| Formula | Space group | Functional | Result |
|---|---|---|---|
| orthorhombic Pd₈Zn₂As | Immm | DFT (r2SCAN) | principal component of the electric field gradient at the zinc site -1.08 ×10²¹ V/m²; (V_xx − V_yy)/V_zz at the Zn site 0.28; unsigned quadrupole coupling constant (QCC) of Zn 3.20 MHz; Zn NQR frequency ν_NQR (highest line) 0.946 MHz; principal component of the electric field gradient at the arsenic site 10.3 ×10²¹ V/m²; (V_xx − V_yy)/V_zz at the As site 0.48 |
| cubic HfFe₄Ir | F-43m | DFT (r2SCAN) | principal component of the electric field gradient at the hafnium site 0.00 ×10²¹ V/m²; principal component of the electric field gradient at the iron site -5.95 ×10²¹ V/m²; (V_xx − V_yy)/V_zz at the Fe site 0.00; principal component of the electric field gradient at the iridium site 0.00 ×10²¹ V/m² |
| tetragonal Tl₂PbTa₂O₇ | I4/mmm | DFT (r2SCAN) | principal component of the electric field gradient at the thallium site 7.68 ×10²¹ V/m²; (V_xx − V_yy)/V_zz at the Tl site 0.00; principal component of the electric field gradient at the lead site 5.49 ×10²¹ V/m²; (V_xx − V_yy)/V_zz at the Pb site 0.00; principal component of the electric field gradient at the tantalum site -10.9 ×10²¹ V/m²; (V_xx − V_yy)/V_zz at the Ta site 0.00 |
| triclinic C₁₂H₉ClN₂O₄ | P-1 | r2SCAN+rVV10 | principal component of the electric field gradient at the chlorine site 0.55 ×10²¹ V/m²; (V_xx − V_yy)/V_zz at the Cl site 0.49; unsigned quadrupole coupling constant (QCC) of Cl 1.10 MHz; Cl NQR frequency ν_NQR (highest line) 0.570 MHz |
| CsGaHfCl6 | P-31c | r2SCAN+rVV10 | principal component of the electric field gradient at the cesium site -1.58 ×10²¹ V/m²; (V_xx − V_yy)/V_zz at the Cs site 0.00; unsigned quadrupole coupling constant (QCC) of Cs 0.131 MHz; Cs NQR frequency ν_NQR (highest line) 0.028 MHz; principal component of the electric field gradient at the gallium site 1.00 ×10²¹ V/m²; (V_xx − V_yy)/V_zz at the Ga site 0.00 |
| monoclinic Ti₃Ni₂Pt | P2/m | DFT (r2SCAN) | principal component of the electric field gradient at the nickel site 1.77 ×10²¹ V/m²; (V_xx − V_yy)/V_zz at the Ni site 0.51; unsigned quadrupole coupling constant (QCC) of Ni 6.92 MHz; Ni NQR frequency ν_NQR (highest line) 3.61 MHz |
| monoclinic BaGa₇ | C2/m | DFT (r2SCAN) | principal component of the electric field gradient at the barium site -4.41 ×10²¹ V/m²; (V_xx − V_yy)/V_zz at the Ba site 0.81; unsigned quadrupole coupling constant (QCC) of Ba 25.2 MHz; Ba NQR frequency ν_NQR (highest line) 13.9 MHz |
| Hf3AuC2 | P63/mmc | DFT (r2SCAN) | principal component of the electric field gradient at the carbon site 0.27 ×10²¹ V/m²; (V_xx − V_yy)/V_zz at the C site 0.00 |
| rhombohedral K₃U₃VSe₈ | R-3m | r2SCAN+rVV10 | principal component of the electric field gradient at the potassium site -1.68 ×10²¹ V/m²; (V_xx − V_yy)/V_zz at the K site 0.34; unsigned quadrupole coupling constant (QCC) of K 2.45 MHz; K NQR frequency ν_NQR (highest line) 1.25 MHz; principal component of the electric field gradient at the vanadium site -1.88 ×10²¹ V/m²; (V_xx − V_yy)/V_zz at the V site 0.00 |
| orthorhombic SrLaCu | Pmma | DFT (r2SCAN) | principal component of the electric field gradient at the strontium site 3.39 ×10²¹ V/m²; (V_xx − V_yy)/V_zz at the Sr site 0.39; unsigned quadrupole coupling constant (QCC) of Sr 25.0 MHz; Sr NQR frequency ν_NQR (highest line) 4.11 MHz; principal component of the electric field gradient at the lanthanum site -8.44 ×10²¹ V/m²; (V_xx − V_yy)/V_zz at the La site 0.68 |
| monoclinic YMg₁₁Rh | C2/m | DFT (r2SCAN) | principal component of the electric field gradient at the yttrium site -1.72 ×10²¹ V/m²; (V_xx − V_yy)/V_zz at the Y site 0.45; principal component of the electric field gradient at the rhodium site -1.36 ×10²¹ V/m²; (V_xx − V_yy)/V_zz at the Rh site 0.33 |
| tetragonal CuInSnSe₄ | I-4 | r2SCAN+rVV10 | principal component of the electric field gradient at the copper site -0.114 ×10²¹ V/m²; (V_xx − V_yy)/V_zz at the Cu site 0.00; unsigned quadrupole coupling constant (QCC) of Cu 0.604 MHz; Cu NQR frequency ν_NQR (highest line) 0.302 MHz; principal component of the electric field gradient at the indium site 0.057 ×10²¹ V/m²; (V_xx − V_yy)/V_zz at the In site 0.00 |